Co3 Cu1 (P4/mmm, No. 123), (110)-oriented surface, 5.2 Å film by r2SCAN (remark: doubtful: it includes the strain energy of another functional's geometry) => surface energy per unit area 2.25 J m⁻²
Al3 Cu1 Ge2 Y3 (P-62m, No. 189), (10-10)-oriented surface, 12.0 Å film by PET-OMAD-S (machine-learned potential) => surface energy per unit area 1.16 J m⁻²
LaCo2Ga5 (Immm), (100) surface, 9.9 Å film by PBEsol => surface energy per unit area 1.45 J m⁻²
N3 Sc1 Y2 (P-3m1, No. 164), (11-20)-oriented surface, 10.0 Å film by r2SCAN+SOC (remark: doubtful: it includes the strain energy of another functional's geometry) => surface energy per unit area 2.33 J m⁻²